DFT (PBEsol) gives TaHf₂Mg₂LiN₆ [Fddd] a compression modulus of 202 GPa.

r2SCAN meta-GGA gives AlZn₂AgO₄ [Pmn2₁] a compression modulus of 139 GPa.

r2SCAN meta-GGA gives Ti₄NiMg₃O₁₂ [R3̄] a compression modulus of 184 GPa.

r2SCAN meta-GGA gives GdAgCd10O8S4 [P1] a compression modulus of 82 GPa.